* ordered Mg0.5Cd0.5O (R-3m, no. 166), holes: HSE06+SOC Seebeck coefficient at 600 K (doping 1e+18 per cm³) 850 μV/K, Seebeck coefficient at 600 K (doping 1e+19 per cm³) 652 μV/K, Seebeck coefficient at 600 K (doping 1e+20 per cm³) 454 μV/K, Seebeck coefficient at 600 K (doping 1e+21 per cm³) 256 μV/K